First-principles data

With RPBE ΔSCF on r²SCAN+rVV10 geometries, we obtain for a C atom (in C7H13N2Ti; bonded to 3 H and N; one of 2 alike) of the adsorbed product of the step N-Ti(C5H5)(NMe2)2* + NH3 → N-Ti(C5H5)(NH2)(NMe2)* + HNMe2 (earlier: TiCp(NMe2)3 binds at N-H and loses NMe2 as HNMe2) on NH/TiN(111) (1 ML, bulk-continuation N sites) (coverage 1.08 per nm²) (remark: not checked against measurements; an idealized termination; the product may have lower forms; the hole is probably overscreened in this small cell) a core-level C 1s binding-energy shift (relative to C bonded to 3 H and N in gaseous TiCp(NMe2)3, after adding the adsorbate-free surface's work function) of -1.87 eV.

Calculations on (benzene)(1,3-cyclohexadiene)ruthenium adsorbed on Ru(0001), with a quarter layer of O in hcp hollows (2×2) (coverage 0.99 per nm², intact) with rev-vdW-DF2 (remark: partly dissociated, with a bond stretched by over 18%; at best metastable, as a reacted form is lower in r2SCAN+rVV10) yield a d(Ru_ads–Ru_surf), shortest of 2.58 Å.

Calculations on a nearest-neighbor C_O–C_O pair in monoclinic ZrO2 (charge +1, spin 1/2, on the O site with 3 Zr at a mean 2.09 Å and the O site with 3 Zr at a mean 2.09 Å, about C1 symmetry, nucleus: O with 4 Zr at 2.12 to 2.31 Å, 3.69 Å from the atom with the most spin) with HSE06 hybrid DFT yield a ¹⁷O principal hyperfine coupling constant (smallest in magnitude) of -4.03 MHz, an intermediate-magnitude principal value of the ¹⁷O hyperfine tensor of -4.13 MHz, a principal component of A(¹⁷O) with the largest absolute value of -10.2 MHz and a core spin-polarisation contribution to A_iso(¹⁷O) of 1.27 MHz.

With DFT (PBEsol), we obtain for the band of the O-H stretch of hydrogen-bonded OH bonded to Ga and In (one mode per cell) at the reacting site after the step O-H* + O-MoO2Cl* → (O)2MoO2* + HCl (earlier: MoO2Cl2 binds at O-H and loses Cl as HCl) on a-InGaZnO4 surface at a coverage of 6.9 OH/nm² (1.2 nm² cell) (remark: not checked against measurements; one small patch, and a learned potential made the glass; the product may have lower forms; rough, from few k-points) an IR band intensity per simulation cell (sum over both field directions parallel to the surface) of 2100 km/mol.

With ωB97M-V//r²SCAN+rVV10, we obtain for the reaction O-H* + ZrCp(NMe2)3 → O-Zr(C5H5)(NMe2)2* + HNMe2 (first ligand exchange) on chlorinated α-Al2O3(0001), with 5.1 terminal Cl and 5.1 bridging OH per nm² (1.37 nm² cell) (remark: r2SCAN+rVV10 missed its lab check on barriers; a higher saddle may lie on the way; a lower path may exist; the saddle covers only a later part of the step; the saddle covers only part of the step) a reverse barrier height with respect to an intermediate of 2.93 eV.

Calculations on a nearest-neighbor B_Si–C_N pair in beta-Si3N4 (space group P6_3/m) (on the N site with 3 Si neighbours at a mean 1.73 Å, net spin 1 μB at charge +1 and 0 μB at charge 0) with r2SCAN meta-GGA (remark: such values missed their lab check) yield a 1D effective phonon energy ħΩ, charge +1, +1/0 CCD of 51 meV, an E(q = 0, R_eq of q = +1) − E(q = 0, R_eq of q = 0) of 1.58 eV, a Huang–Rhys factor in charge state 0, starting from the geometry of charge state +1 of 21, a 1D effective phonon energy ħΩ, charge 0, +1/0 CCD of 71 meV and a spectral width of the emission at T = 0 K (e⁻ capture, initial q = +1) of 0.49 eV.

With HSE06 on r²SCAN geometries, we obtain for an O atom (bonded to 2 In and 2 Zn; 3.54 Å from the defect) at an O vacancy (charge 0; the missing O was bonded to 1 In and 3 Zn; nearest metals Zn at 1.5 Å, Zn at 1.6 Å, Zn at 1.6 Å, In at 2.4 Å and Zn at 3.6 Å) in amorphous oxide with a metal composition of In:Ga:Zn = 1:1:4 (remark: such values missed their lab check; a learned potential made the glass; the sign means little, as η is near 1) a ¹⁷O QCC (C_Q) of 3.08 MHz.

Calculations on the gas-phase dissociative electron attachment e⁻ + CoCp(CO)(SMe2) → CoCp(CO)⁻ + Me2S with r²SCAN-D4//ωB97X-D3(BJ) (remark: not checked against measurements; the double hybrid and the other functionals disagree; a ground state's spin is unsure) yield a 0 K thermochemical threshold energy of 0.06 eV.

With r²SCAN+rVV10 with HSE06 band edges, we obtain for Er on Cd's site in wurtzite CdS (space group P63mc) (with the pure elements as reservoirs) (remark: the guest's 4f shell is frozen; not checked against measurements) a formation energy (E_F = E_g/2) of -3.33 eV and a thermodynamically stable charge state at E_F = E_VBM + E_g/2 of 1 e.

Calculations on an O atom (bonded to 4 In; to 3 In without the defect; 3.73 Å from the defect) at interstitial H (charge -1; as H on metal; nearest metals In at 1.8 Å, In at 1.9 Å, Zn at 2.6 Å, In at 3.2 Å and Zn at 3.5 Å) in amorphous In-Zn oxide (In:Zn = 2:1) with LAK on r²SCAN geometries (remark: such values missed their lab check; a learned potential made the glass; usually not the lowest form at this charge) yield a ¹⁷O QCC (C_Q) of 2.67 MHz.

Calculations on the band of the antisymmetric N-H stretch of NH2 bonded to Hf (one mode per cell) at the reacting site after the step O-HfBr3* + NH3 → O-HfBr2(NH2)* + HBr (earlier: HfBr4 binds at O-H and loses Br as HBr) on Q³ α-cristobalite SiO2(101) surface (4.9 SiOH nm⁻²) (1.6 nm² cell) with r²SCAN+rVV10 (remark: not checked against measurements; the product may have lower forms) yield an integrated IR absorption intensity per cell, polarised along the surface normal of 7.8 km/mol.

With non-spin-polarized r²SCAN+rVV10//rev-vdW-DF2 in VASP, we obtain for the reaction SiBrN(CH3)2* → SiN(CH3)2* + Br* on tetragonal MoSi2(110) (remark: the same calculation in rev-vdW-DF2 missed its lab check; these minima needn't be the lowest) an E_a,fwd (from the adjacent pre-TS minimum) of 0.008 eV and a reverse barrier from the local minimum just after the transition state of 0.355 eV.

With r²SCAN with semicore states, we obtain for an O atom (bonded to 1 Ga and 2 Zn at 1.83 to 1.95 Å) in amorphous gallium zinc oxide with an atomic Ga:Zn ratio of 2:1 (defect-free, quenched sample 6) (remark: such values missed their lab check; a learned potential made the glass) a ¹⁷O QCC (C_Q) of 4.06 MHz.

With rev-vdW-DF2//r²SCAN+rVV10, we obtain for the reaction C (second layer) + Si (top layer) → C (top layer) + Si (second layer) (direct exchange between the top two layers; the two bonded atoms swap places directly, with no adatom or vacancy to help) on clean Si(001)-(2×1) under +1.5% biaxial strain (2.44 nm² cell) (remark: not checked against measurements; the reference surface relaxed to a lower form) a ΔE_rxn of -0.44 eV.

Calculations on the reactant complex of the gas-phase abstraction Rh(acac)(cod) + CH3 → Rh(CH3C(O)CHC(CH2)O)(cod) + CH4 (doublet; acac: acetylacetonate, cod: 1,5-cyclooctadiene) with ωB97M-V//ωB97X-D3(BJ) (remark: not checked against measurements) yield a H_rel (298 K, separated reactants as zero) of -61.8 kJ/mol.

With RPBE, we obtain for AsGaIn≡As• near Al2O3 on As-terminated In0.5Ga0.5As(001) (1.4 Å into the In0.5Ga0.5As from interface 2, the lower As-terminated (001) face of In0.5Ga0.5As against Al2O3, total charge 0, reaction: among the atoms of As• + H2S, a step that forms As-S) (remark: one path at one site in one model; a more direct path may be much lower; the start was held apart, and is no minimum; a doubtful saddle; no saddle lies above both ends; not checked against measurements) a ΔE‡ (forward) of 0.00 eV.